{"compound": "single nitrogen vacancy near the interface of fully strained Al0.5Ga0.5N on (0001)-oriented GaN", "system": "d = 6.0 Å into Al0.5Ga0.5N from interface 1, (0001) Ga-face of GaN abutting Al0.5Ga0.5N, NN: 2 Al + 2 Ga", "method": "DFT-HSE06", "remark": "one site in one model; a metastable level; this method missed its lab check", "transition level above valence band of Al0.5Ga0.5N (+2/+1) [eV]": 0.83, "transition level below conduction band of Al0.5Ga0.5N (+2/+1) [eV]": 3.32}